Q: What does HSE06 give for orthorhombic Ba2 Ir1 O3(010) (Immm) (8.0-Å-thick slab) (remark: doubtful: it includes the strain energy of another functional's geometry)?
A: The E_surf is 0.94 J/m2.

Task: estimate the HSE06 result for post-perovskite calcium iridate(110) (6.0-Å-thick slab) (remark: doubtful: it includes the strain energy of another functional's geometry).
Answer: E_surf 1.39 J/m2

Q: What does r²SCAN+SOC give for hexagonal As1 Ba1 Pd1(11-20) (P-6m2) (8.6-Å-thick slab)?
A: The E_surf is 0.85 J/m2.

Q: What does r²SCAN+D3(BJ)-ATM+SOC give for rhombohedral Mg1 Se3 Te1 Zn3(11-20) (R3m) (6.2-Å-thick slab) (remark: doubtful: it includes the strain energy of another functional's geometry)?
A: The E_surf is 0.51 J/m2.

Q: What does HISS give for the (001) surface of YAgS2 (P-421m) (16.3 Å film) (remark: doubtful: it includes the strain energy of another functional's geometry)?
A: The E_surf is 0.65 J/m2.

Task: estimate the HSE06 result for the (110) surface of ZrAu2Ga (Fm-3m) (9.3 Å film) (remark: doubtful: it includes the strain energy of another functional's geometry).
Answer: E_surf 1.17 J/m2

Task: estimate the PBEsol result for the (100) surface of SrYSe2F (P4/nmm) (6.1 Å film).
Answer: E_surf 0.84 J/m2

Task: estimate the PBEsol+D3(BJ) result for tetragonal As1 Np1 S1(100) (P4/nmm) (5.7-Å-thick slab) (remark: doubtful: it includes the strain energy of another functional's geometry).
Answer: E_surf 2.02 J/m2